Computed values

We ran rev-vdW-DF2 on the reaction CN* → C* + N* on Si-terminated TiSi(210) (axes b < c < a) and found that its C-N bond length in the transition state (breaking bond) is 1.98 Å, its imaginary frequency of the transition state (magnitude, rigid slab) is 479 cm⁻¹, its net atomic Bader charges summed over the adsorbate in the transition state is -2.59 e and its ΔZPE‡ (forward) is -0.06 eV.

We ran rev-vdW-DF2 on the CH2NH2* → CH2* + NH2* reaction on silicon-terminated IrSi(011) (axes b < a < c) and found that its C-N bond length in the transition state (breaking bond) is 2.15 Å, its imaginary frequency of the transition state (magnitude, rigid slab) is 371 cm⁻¹, its net atomic Bader charges summed over the adsorbate in the transition state is -0.57 e and its ΔZPE‡ (forward) is -0.12 eV.